We ran DFT-r2SCAN on Ag₃Au₄Sn [I4/mmm, tetragonal] and found that its Vzz at the Au nucleus is -5.37 ×10²¹ V/m², its η of the EFG at Au is 0.88, its absolute value of the nuclear quadrupole coupling constant of gold is 71.1 MHz and its highest NQR transition frequency for Au is 39.9 MHz.

We ran DFT-r2SCAN on Sc₃MgIr₂ [P4/mmm, tetragonal] and found that its Vzz at the Ir nucleus is 7.94 ×10²¹ V/m² and its η of the EFG at Ir is 0.00.

We ran DFT-r2SCAN on LaY2Pt [Cmcm] and found that its Vzz at the Pt nucleus is 33.9 ×10²¹ V/m² and its η of the EFG at Pt is 0.27.

When CaZrNbIr2 [I-4m2] is calculated with DFT-r2SCAN, the Vzz at the Ir nucleus is -24.3 ×10²¹ V/m², the η of the EFG at Ir is 0.33, the absolute value of the nuclear quadrupole coupling constant of iridium is 480 MHz and the highest NQR transition frequency for Ir is 244 MHz.

We ran r2SCAN+rVV10 on EuAuSb [P6₃/mmc, hexagonal] and found that its Vzz at the Au nucleus is 34.5 ×10²¹ V/m² and its η of the EFG at Au is 0.00.

When Sr3Pt2Ge4 [C2/m] is calculated with DFT-r2SCAN, the Vzz at the Pt nucleus is 20.3 ×10²¹ V/m² and the η of the EFG at Pt is 0.97.

When Au₂ZnGa [P4/mmm, tetragonal] is calculated with DFT-r2SCAN, the Vzz at the Au nucleus is -16.4 ×10²¹ V/m², the η of the EFG at Au is 0.00, the absolute value of the nuclear quadrupole coupling constant of gold is 216 MHz and the highest NQR transition frequency for Au is 108 MHz.

When Cs₂NbAt₂Br₄ [I4/mmm, tetragonal] is calculated with r2SCAN+rVV10, the Vzz at the Cs nucleus is 2.27 ×10²¹ V/m², the η of the EFG at Cs is 0.58, the absolute value of the nuclear quadrupole coupling constant of cesium is 0.188 MHz, the highest NQR transition frequency for Cs is 0.039 MHz, the Vzz at the Nb nucleus is 11.1 ×10²¹ V/m² and the η of the EFG at Nb is 0.39.

We ran DFT-r2SCAN on Rh₄PtIn₅ [P4/mmm, tetragonal] and found that its Vzz at the Pt nucleus is 4.08 ×10²¹ V/m² and its η of the EFG at Pt is 0.00.

When Sc₂AuAl [P4/mmm, tetragonal] is calculated with DFT-r2SCAN, the Vzz at the Au nucleus is 4.61 ×10²¹ V/m² and the η of the EFG at Au is 0.00.

We ran DFT-r2SCAN on Ba₂Pt₆GaB [R-3m, rhombohedral] and found that its Vzz at the B nucleus is 0.01 ×10²¹ V/m².

We ran DFT-r2SCAN on PtCuZn [P3m1, trigonal] and found that its Vzz at the Pt nucleus is -27.6 ×10²¹ V/m² and its η of the EFG at Pt is 0.00.

When Ba₂FeIr₃O₁₂ [R-3m, rhombohedral] is calculated with DFT-r2SCAN, the Vzz at the Ir nucleus is -22.4 ×10²¹ V/m², the η of the EFG at Ir is 0.71, the absolute value of the nuclear quadrupole coupling constant of iridium is 442 MHz and the highest NQR transition frequency for Ir is 239 MHz.

We ran DFT-r2SCAN on Pt₄In [I4/m, tetragonal] and found that its Vzz at the Pt nucleus is 5.08 ×10²¹ V/m² and its η of the EFG at Pt is 0.79.

When Ni₃IrSi₂ [Pmc2₁, orthorhombic] is calculated with DFT-r2SCAN, the Vzz at the Ir nucleus is 1.74 ×10²¹ V/m², the η of the EFG at Ir is 0.95, the absolute value of the nuclear quadrupole coupling constant of iridium is 34.3 MHz and the highest NQR transition frequency for Ir is 19.5 MHz.

When Fe4Pd5Au [P4/mmm] is calculated with DFT-r2SCAN, the Vzz at the Au nucleus is 5.36 ×10²¹ V/m², the η of the EFG at Au is 0.00, the absolute value of the nuclear quadrupole coupling constant of gold is 70.9 MHz and the highest NQR transition frequency for Au is 35.5 MHz.